DFT results

| compound | system | theory | remark | stable charge state throughout the Ge band gap [e] |
|---|---|---|---|---|
| Ge dangling bond (backed by two Ge and one O) with P in place of the Ge near the interface of Al2O3 on Ge(001) | 0.2 Å into the Ge from interface 2, the lower (001) face of Ge against Al2O3 | HISS | one site in one model; shallow levels aren't counted | 0.00 |
| P_b-type Ge dangling bond (•Ge≡Ge3) near the interface between Ge(001) and nitrided GeO2 | 0.9 Å into the Ge from interface 1 | TASK | one site in one model; shallow levels aren't counted | -1 |